Crystal; Space group; System; Functional; Remark; Result
B2Co3Y; P6/mmm; -; HSEsol; -; frequency of the lowest Γ-point optical mode (negative values denote imaginary frequencies) 174.5 cm^-1
Ag2FrRbTe2; P-3m1; shear strain of +2.25% between the [11-20] and [1-100] directions; PET-MAD-S 1.6 (machine-learned potential); -; frequency of the lowest Γ-point optical mode (negative values denote imaginary frequencies) 32.16 cm^-1
CaF8Y2; C2/m; -; r2SCAN+D3(BJ); -; "frequency of the lowest Γ-point optical mode (negative values denote imaginary frequencies) 57.46 cm^-1; mean electronic dielectric constant ε∞ 2.163; n_avg (long-wavelength limit, mean over directions) 1.471"
Cd3Sn2Se2Te3; R3m; -; DFT (PBEsol); -; frequency of the lowest Γ-point optical mode (negative values denote imaginary frequencies) 35.51 cm^-1
PdSrZn; P-6m2; -; vdW-DF; -; frequency of the lowest Γ-point optical mode (negative values denote imaginary frequencies) 83.34 cm^-1
LaY; P-3m1; -; DFT (PBEsol); -; frequency of the lowest Γ-point optical mode (negative values denote imaginary frequencies) 33.85 cm^-1
CdThF6; Fm-3m; -; HISS; -; frequency of the lowest Γ-point optical mode (negative values denote imaginary frequencies) 27.35 cm^-1
Cs2H9Mg3Rb; R-3m; -; DFT (PBEsol); -; frequency of the lowest Γ-point optical mode (negative values denote imaginary frequencies) 56.41 cm^-1
RuTaTiW; F-43m; fixed TaWMoRu cell; PET-OMAD-S (machine-learned potential); -; frequency of the lowest Γ-point optical mode (negative values denote imaginary frequencies) 142.9 cm^-1
AgCl4Cu3; I-42m; -; PBEsol+D3; -; frequency of the lowest Γ-point optical mode (negative values denote imaginary frequencies) -35.67 cm^-1
As3Cd2PSn2; C2; -; DFT (PBEsol); -; frequency of the lowest Γ-point optical mode (negative values denote imaginary frequencies) 43.45 cm^-1
AgInMn2Te4; I-42m; +1.5% equibiaxial strain in (001); DFT (PBEsol); -; frequency of the lowest Γ-point optical mode (negative values denote imaginary frequencies) 36.49 cm^-1
V3Zr; Fm-3m; -; PET-MAD-S 1.6 (machine-learned potential); -; frequency of the lowest Γ-point optical mode (negative values denote imaginary frequencies) 127.5 cm^-1
Be4HgS5; I-4m2; -; DFT (PBEsol); -; "frequency of the lowest Γ-point optical mode (negative values denote imaginary frequencies) 34.26 cm^-1; mean electronic dielectric constant ε∞ 6.240; n_avg (long-wavelength limit, mean over directions) 2.498; optical birefringence (extraordinary minus ordinary) 0.054"
HfZn3; Pm-3m; -; SOGGA; -; frequency of the lowest Γ-point optical mode (negative values denote imaginary frequencies) 117.2 cm^-1
Mn5SSe3Te; R3m; -; r2SCAN meta-GGA; not the ground state; frequency of the lowest Γ-point optical mode (negative values denote imaginary frequencies) 26.54 cm^-1